- orthorhombic ordered SnSe₀.₂S₀.₈ (Cmc2₁): DFT (r2SCAN) formation energy -0.47 eV/atom
- tetragonal MoTc₂Si (P4/mmm): DFT-PBEsol formation energy -0.23 eV/atom